First-principles data

We ran r²SCAN on La<sub>2</sub>RhPd<sub>3</sub>Al<sub>4</sub> (P-4m2) and found that its spectral width of the indefinite-permittivity range is 0.00 eV and its absorptive part ε<sub>2</sub> of the interband dielectric function averaged from 800 to 2500 nm is 42.
We ran r²SCAN on SrMgPd<sub>2</sub>Ga<sub>4</sub> (R-3m) and found that its spectral width of the indefinite-permittivity range is 0.00 eV and its absorptive part ε<sub>2</sub> of the interband dielectric function averaged from 800 to 2500 nm is 24.
When HoRh<sub>2</sub>Ge<sub>2</sub> (I4/mmm) is calculated with r²SCAN, the spectral width of the indefinite-permittivity range is 0.00 eV and the absorptive part ε<sub>2</sub> of the interband dielectric function averaged from 800 to 2500 nm is 31.
We ran r2SCAN+rVV10 on La<sub>2</sub>AuSe (Cmcm) and found that its spectral width of the indefinite-permittivity range is 0.00 eV and its absorptive part ε<sub>2</sub> of the interband dielectric function averaged from 800 to 2500 nm is 27.
When Ca<sub>2</sub>La<sub>2</sub>Zn<sub>3</sub> (R-3m) is calculated with r²SCAN, the spectral width of the indefinite-permittivity range is 0.00 eV and the absorptive part ε<sub>2</sub> of the interband dielectric function averaged from 800 to 2500 nm is 33.
We ran r²SCAN on Sc<sub>2</sub>NiIr<sub>3</sub>Si<sub>4</sub> (P-4m2) and found that its spectral width of the indefinite-permittivity range is 0.00 eV and its absorptive part ε<sub>2</sub> of the interband dielectric function averaged from 800 to 2500 nm is 47.
We ran r²SCAN on Ni<sub>3</sub>Pt<sub>2</sub>Ga<sub>8</sub> (Cmmm) and found that its spectral width of the indefinite-permittivity range is 0.00 eV and its absorptive part ε<sub>2</sub> of the interband dielectric function averaged from 800 to 2500 nm is 40.
When Ba<sub>2</sub>Mg<sub>6</sub>Au<sub>3</sub> (P-62m) is calculated with r²SCAN, the spectral width of the indefinite-permittivity range is 0.00 eV and the absorptive part ε<sub>2</sub> of the interband dielectric function averaged from 800 to 2500 nm is 45.
We ran r²SCAN on FeCuAl<sub>2</sub> (P4/mmm) and found that its spectral width of the indefinite-permittivity range is 0.00 eV and its absorptive part ε<sub>2</sub> of the interband dielectric function averaged from 800 to 2500 nm is 27.
We ran r²SCAN on La2Pd4InSi3 (P-4m2) and found that its spectral width of the indefinite-permittivity range is 0.00 eV and its absorptive part ε<sub>2</sub> of the interband dielectric function averaged from 800 to 2500 nm is 30.
When SrNiSnAs (Cmcm) is calculated with r²SCAN, the spectral width of the indefinite-permittivity range is 0.00 eV and the absorptive part ε<sub>2</sub> of the interband dielectric function averaged from 800 to 2500 nm is 28.
When CaYNi (Cmcm) is calculated with r²SCAN, the spectral width of the indefinite-permittivity range is 0.00 eV and the absorptive part ε<sub>2</sub> of the interband dielectric function averaged from 800 to 2500 nm is 35.
When La<sub>2</sub>IrCu<sub>3</sub>Sn<sub>4</sub> (P-4m2) is calculated with r²SCAN, the spectral width of the indefinite-permittivity range is 0.00 eV and the absorptive part ε<sub>2</sub> of the interband dielectric function averaged from 800 to 2500 nm is 34.
We ran r²SCAN on Ca<sub>2</sub>Zn<sub>7</sub>Ga (P-4m2) and found that its spectral width of the indefinite-permittivity range is 0.00 eV and its absorptive part ε<sub>2</sub> of the interband dielectric function averaged from 800 to 2500 nm is 30.
When InGa<sub>4</sub> (I4/mmm) is calculated with r²SCAN, the spectral width of the indefinite-permittivity range is 0.00 eV and the absorptive part ε<sub>2</sub> of the interband dielectric function averaged from 800 to 2500 nm is 63.
When Sr<sub>2</sub>Ag<sub>4</sub>ZnAl<sub>3</sub> (P-4m2) is calculated with r²SCAN, the spectral width of the indefinite-permittivity range is 0.00 eV and the absorptive part ε<sub>2</sub> of the interband dielectric function averaged from 800 to 2500 nm is 36.
We ran r²SCAN on Y<sub>2</sub>Pt<sub>3</sub>AgGa<sub>4</sub> (P-4m2) and found that its spectral width of the indefinite-permittivity range is 0.00 eV and its absorptive part ε<sub>2</sub> of the interband dielectric function averaged from 800 to 2500 nm is 46.
When La<sub>4</sub>BiPSe<sub>2</sub> (P2/m) is calculated with r2SCAN+rVV10, the spectral width of the indefinite-permittivity range is 0.00 eV and the absorptive part ε<sub>2</sub> of the interband dielectric function averaged from 800 to 2500 nm is 4.8.
We ran r²SCAN on Sc<sub>4</sub>Rh<sub>3</sub>Al (P4/mmm) and found that its spectral width of the indefinite-permittivity range is 0.00 eV and its absorptive part ε<sub>2</sub> of the interband dielectric function averaged from 800 to 2500 nm is 39.
We ran r²SCAN on Sr<sub>2</sub>PtAu<sub>3</sub>Ge<sub>4</sub> (P-4m2) and found that its spectral width of the indefinite-permittivity range is 0.00 eV and its absorptive part ε<sub>2</sub> of the interband dielectric function averaged from 800 to 2500 nm is 30.
When In (R-3m) is calculated with r²SCAN, the spectral width of the indefinite-permittivity range is 0.00 eV and the absorptive part ε<sub>2</sub> of the interband dielectric function averaged from 800 to 2500 nm is 67.
When ScIrZn (Cmcm) is calculated with r²SCAN, the spectral width of the indefinite-permittivity range is 0.00 eV and the absorptive part ε<sub>2</sub> of the interband dielectric function averaged from 800 to 2500 nm is 37.
We ran r²SCAN on La2NiCu5 (Cmcm) and found that its spectral width of the indefinite-permittivity range is 0.00 eV and its absorptive part ε<sub>2</sub> of the interband dielectric function averaged from 800 to 2500 nm is 46.
We ran r²SCAN on AgSn<sub>5</sub> (Cmmm) and found that its spectral width of the indefinite-permittivity range is 0.00 eV and its absorptive part ε<sub>2</sub> of the interband dielectric function averaged from 800 to 2500 nm is 72.